Simulation summary

## Dy3NiGaS7 (space group P63)
r2SCAN results
basal-plane hole effective mass: 1.9 m0
c-axis hole effective mass: 4.1 m0

## C14H17NO6S (space group P-1)
r²SCAN+rVV10 results
hole mass 7° off the (010) normal: 29 m0

## La2ZnMnO6 (space group C2/m)
r²SCAN+U results
hole effective mass along the b axis: 0.85 m0
hole effective mass at 2 degrees from the crystallographic c direction: 1.2 m0
hole eff. mass (2° from bc-plane normal): 6.9 m0

## Ag2CdCl4 (space group I-42m)
r²SCAN+rVV10 results
basal-plane hole effective mass: 2.9 m0
c-axis hole effective mass: 2.5 m0

## LiSn2BrCl4 (space group C2/m)
r²SCAN+rVV10 results
hole effective mass along the b axis: 0.91 m0
hole eff. mass (10° from bc-plane normal): 1.3 m0
hole effective mass at 10 degrees from the crystallographic c direction: 8.3 m0

## K2CaI2Br2 (space group Immm)
r²SCAN+rVV10 results
m_h* (∥ a): 0.44 m0
c-axis hole effective mass: 4.6 m0
hole effective mass along the b axis: 5.1 m0

## K3Ba2AmO6 (space group C2/m)
r2SCAN results
effective hole mass along a direction 2° from the a axis: 5.3 m0
hole effective mass along the b axis: 7.2 m0
hole mass 2° off the ab-plane normal: 13 m0

## C12H18Co3N4O18 (space group P-1)
r²SCAN+U+rVV10 results
effective hole mass 8° away from the [01−1] direction: 5.8 m0
effective hole mass 10° away from the [011] direction: 15 m0

## Na3Nd3ZrSe8 (space group R-3m)
r²SCAN+rVV10 results
basal-plane hole effective mass: 0.84 m0
c-axis hole effective mass: 1.2 m0

## AuPaCl6 (space group P-1)
r²SCAN+rVV10 results
effective hole mass 3° away from the [1−10] direction: 1.4 m0
effective hole mass 7° away from the [111] direction: 11 m0
effective hole mass 25° away from the [01−1] direction: 22 m0

## LuScO2I2 (space group C2/m)
r²SCAN+rVV10 results
hole effective mass along the b axis: 0.30 m0
hole effective mass at 3 degrees from the crystallographic c direction: 6.3 m0
hole eff. mass (3° from bc-plane normal): 17 m0

## SrMnS2 (space group P21/c)
r2SCAN results
hole effective mass along the b axis: 0.87 m0
hole mass 7° off the ab-plane normal: 4.3 m0
effective hole mass along a direction 7° from the a axis: 22 m0

## brownmillerite Sr2MnGaO5
r²SCAN+U results
m_h* (∥ a): 1.6 m0
c-axis hole effective mass: 3.4 m0
hole effective mass along the b axis: 3.6 m0

## K2HgCl2F2 (space group Pbam)
r2SCAN results
c-axis hole effective mass: 0.70 m0
m_h* (∥ a): 3.9 m0

## AlCrW2O8 (space group P2/c)
r²SCAN+U results
hole eff. mass (21° from bc-plane normal): 10 m0
hole effective mass along the b axis: 19 m0
effective hole mass 2° away from the [10−1] direction: 28 m0

## Cs3InS3 (space group C2/m)
r²SCAN+rVV10 results
effective hole mass 12° away from the [101] direction: 4.9 m0
effective hole mass 19° away from the [10−1] direction: 7.9 m0
hole effective mass along the b axis: 21 m0